harmonic transition-state theory on RPBE//rev-vdW-DF2 run on the reaction Al(acac)(CH3)* → Al(CH3)* + acac* on Ru(10-15), acac: acetylacetonate (remark: the saddle is mainly another motion than the bond's breaking) finished: log10(k1/s⁻¹), forward step, T = 200 °C = 6.6, log10(k1/s⁻¹), forward step, T = 300 °C = 8.0, log10(k1/s⁻¹), forward step, T = 400 °C = 9.0, log10 of the reverse reaction rate per site in s⁻¹ at unit coverages and 300 °C = 1.8
harmonic transition-state theory on RPBE//rev-vdW-DF2 run on reaction chain-C6* → 2 CCC* on Ni/Si-terminated NiSi(111), chain-C6: a chain of bare carbon atoms (remark: the surface itself rearranges; the barrier may be too low, as DFT didn't follow the whole path) finished: log10(k1/s⁻¹), forward step, T = 200 °C = -2.3, log10(k1/s⁻¹), forward step, T = 300 °C = 0.5, log10(k1/s⁻¹), forward step, T = 400 °C = 2.4, log10 of the reverse reaction rate per site in s⁻¹ at unit coverages and 300 °C = -4.7
harmonic transition-state theory on r2SCAN+rVV10//rev-vdW-DF2 run on loss of one H atom from adsorbed CHNH to the Al/Sc-terminated Al₃Sc(111) surface, leaving CNH* and H* (remark: the same calculation in rev-vdW-DF2 missed its lab check on barriers) finished: log10(k1/s⁻¹), forward step, T = 200 °C = -3.2, log10(k1/s⁻¹), forward step, T = 300 °C = -0.2, log10(k1/s⁻¹), forward step, T = 400 °C = 1.8, log10 of the reverse reaction rate per site in s⁻¹ at unit coverages and 300 °C = 3.1
harmonic transition-state theory on rev-vdW-DF2 run on the reaction CH3C(CH2)NCCHN* → CH3C(CH)NCCHN* + H* on Al/Co-terminated CoAl(110) (remark: this method missed its lab check on barriers) finished: log10(k1/s⁻¹), forward step, T = 200 °C = 11.6, log10(k1/s⁻¹), forward step, T = 300 °C = 12.0, log10(k1/s⁻¹), forward step, T = 400 °C = 12.2, log10 of the reverse reaction rate per site in s⁻¹ at unit coverages and 300 °C = 7.8
harmonic transition-state theory on RPBE//rev-vdW-DF2 run on elementary step Si₂H₆* → SiH₃SiH₂* + H* on the Si termination of C54-TiSi₂(111) at 8.8 nm⁻² Si precoverage, 1.36 nm² surface supercell (remark: the reactant is unbound in this method, so this means little) finished: log10(k1/s⁻¹), forward step, T = 200 °C = 2.5, log10(k1/s⁻¹), forward step, T = 300 °C = 4.1, log10(k1/s⁻¹), forward step, T = 400 °C = 5.3
harmonic transition-state theory on optB88-vdW//rev-vdW-DF2 run on CH₃OH_ads → CH₃O_ads + H_ads on aluminum-terminated Al₃Ti(110) (remark: the same calculation in rev-vdW-DF2 missed its lab check on barriers) finished: log10(k1/s⁻¹), forward step, T = 200 °C = 9.1, log10(k1/s⁻¹), forward step, T = 300 °C = 9.7, log10(k1/s⁻¹), forward step, T = 400 °C = 10.2, log10 of the reverse reaction rate per site in s⁻¹ at unit coverages and 300 °C = 0.8, log10 of the reaction probability per incident gas molecule at 300 °C = -0.6
harmonic transition-state theory on r2SCAN+rVV10//rev-vdW-DF2 run on elementary step MoO(HCl)N* → MoON* + HCl* on the Mo/N termination of β-Mo₂N(001) (remark: the same calculation in rev-vdW-DF2 missed its lab check on barriers) finished: log10(k1/s⁻¹), forward step, T = 200 °C = 7.1, log10(k1/s⁻¹), forward step, T = 300 °C = 8.1, log10(k1/s⁻¹), forward step, T = 400 °C = 8.9, log10 of the reverse reaction rate per site in s⁻¹ at unit coverages and 300 °C = 7.8
harmonic transition-state theory on optB88-vdW//rev-vdW-DF2 run on surface reaction SiFI₂* → SiFI* + I* on the Si-terminated PtSi(011) surface (axes b < a < c) (remark: the same calculation in rev-vdW-DF2 missed its lab check on barriers; the saddle has no imaginary mode on a rigid slab) finished: log10(k1/s⁻¹), forward step, T = 200 °C = 11.7, log10(k1/s⁻¹), forward step, T = 300 °C = 11.8, log10(k1/s⁻¹), forward step, T = 400 °C = 11.9, log10 of the reverse reaction rate per site in s⁻¹ at unit coverages and 300 °C = 8.0